First-principles data

compound & space group & system & functional & remark & result \\
\hline
Co$_{5}$Rh$_{2}$Ir & I4/mmm & - & r2SCAN meta-GGA & - & net spin moment 1.58 μB per atom \\
GaAl5P4As2 & P3m1 & neutral P vacancy (site 4 of 4), 36-atom cell & r2SCAN meta-GGA & - & avg. 1NN radial relaxation around the defect (+ outward, − inward) -0.202 angstrom; maximum atomic displacement in the host lattice 0.437 angstrom \\
AlAg$_{4}$La$_{5}$ & P4/mmm & (101) slab, film thickness 11.0 Å & HISS & - & near-Fermi-level density of states (DOS, window half-width ≈ 0.2 eV) 0.677 states/eV per atom \\
CdPb$_{2}$S$_{3}$ & Immm & (100) slab, film thickness 6.0 Å & r2SCAN meta-GGA & doubtful & work function φ 4.51 eV \\
Sc$_{8}$Si & I4/mmm & - & GGA-PBEsol & - & volume per atom 21.7 Å³ per atom \\
Fr2TeS2 & Cmc21 & (110) surface, 6.4 Å film & GGA-PBEsol & - & calculated bandgap 1.69 eV \\
AlIn$_{4}$AsSb$_{4}$ & Imm2 & (100) slab, film thickness 9.0 Å & GGA-PBEsol & - & electron affinity χ 3.99 eV \\
CoSeBr & C2/m & - & rVV10 & without LO-TO splitting & maximum zone-center phonon frequency (no LO-TO splitting) 278 cm⁻¹ \\
Ni$_{6}$FeCr & P4/mmm & neutral iron-on-chromium antisite, supercell size: 32 atoms & r2SCAN meta-GGA & - & near-Fermi-level density of states (DOS, window half-width ≈ 0.4 eV) 0.763 states/eV per atom; spin polarization P close to the Fermi level 2.26 %; total spin magnetic moment of the cell 40.26 μB; maximum site-projected spin moment 3.238 μB \\
AlIn$_{5}$As$_{6}$ & C2 & neutral arsenic-on-indium antisite (site 4 of 5), pure-element reservoirs, 36-atom supercell & MS-B86bl & doubtful: it includes the strain energy of another functional's geometry & energy of formation 1.67 eV \\
VNb$_{2}$Ta$_{4}$C$_{7}$ & R3m & silicon substituting for carbon (site 6 of 7), 4.76% Si doping & GGA-PBEsol & - & near-Fermi-level density of states (DOS, window half-width ≈ 0.4 eV) 0.370 states/eV per atom \\
AlInSc$_{2}$N$_{4}$ & P4/mmm & - & r2SCAN meta-GGA & - & enthalpy of formation -1.31 eV atom⁻¹ \\
Mg5ZnO6 & P-3m1 & In substituting for Zn, 1 in 4 & r2SCAN meta-GGA & - & calculated maximum bandgap in the neighbourhood of the Fermi energy 3.607 eV; calculated electronic gap between occupied and empty levels 0.000 eV \\
AlPtCoNb & F222 & - & DFT-LDA & doubtful: the average over energy may be far from the value at the Fermi level itself, and can even change the other way & near-Fermi-level density of states (DOS, window half-width ≈ 0.4 eV) 0.682 states/eV per atom \\
Sn$_{2}$Al$_{2}$La$_{3}$ & Immm & (010) slab, film thickness 11.4 Å & HSE06 hybrid DFT & doubtful: it includes the strain energy of another functional's geometry & surface energy σ 1.17 J/m² \\
Ga$_{4}$Se$_{3}$S & Pmc2$_{1}$ & - & rVV10 & - & wavenumber of the lowest-lying optical phonon at the Brillouin zone centre (negative if imaginary) 18.23 cm⁻¹ \\
Sc$_{4}$SiTe$_{3}$ & I4/mmm & - & GGA-PBEsol & - & C$_{33}$ 142.0 GPa; C$_{44}$ 26.19 GPa; ν$_{H}$ 0.263; longitudinal sound speed in the polycrystalline material 4.891 km s⁻¹; v$_{t}$ (polycrystal) 2.776 km s⁻¹; Debye temperature from elastic constants 321.4 K \\
Ge2TeS2 & Cc & - & DD-RSH-CAM & - & calculated maximum bandgap in the neighbourhood of the Fermi energy 2.576 eV; calculated electronic gap between occupied and empty levels 2.576 eV \\
CrNb & Pm$\bar{3}$m & (110) slab, film thickness 4.3 Å & r2SCAN+rVV10 & - & work function φ 4.52 eV \\
InPdPtZr & F$\bar{4}$3m & (110) slab, film thickness 6.9 Å & mBEEF & - & work function φ 4.21 eV \\
Ta2SnO6 & C2/m & (010) surface, 5.8 Å film & HISS & - & ionization potential 6.93 eV \\
Cu$_{4}$Pd$_{3}$ & Fmmm & - & GGA-PBEsol & doubtful: it relaxed to a cell whose proportions differ from the given one's by over 8% & near-Fermi-level density of states (DOS, window half-width ≈ 0.4 eV) 0.583 states/eV per atom \\
Al$_{2}$CO & I$\bar{4}$2d & - & r2SCAN meta-GGA & - & a-axis length 4.409 angstrom; cell length c 9.171 angstrom \\
RuO2 & P42/mnm & - & BLYP & - & near-Fermi-level density of states (DOS, window half-width ≈ 0.4 eV) 0.693 states/eV per atom \\